First-principles data

Ta diffusion within the Σ5 symmetric tilt grain boundary with (310) boundary plane and [001] tilt axis in fcc Cu / RPBE (remark: the same calculation in r2SCAN missed its lab check) / migration energy of the Ta–vacancy pair on Cu sites along [001] 1.22 eV / migration energy of the Ta–vacancy pair on Cu sites along [1-30] 1.37 eV / migration activation energy Em of interstitial(cy) Ta parallel to [001] 1.23 eV / migration activation energy Em of interstitial(cy) Ta parallel to [1-30] 1.52 eV